First-principles data

TaIrGe [P-62m]
functional: LDA
ΔEf: -0.39 eV/atom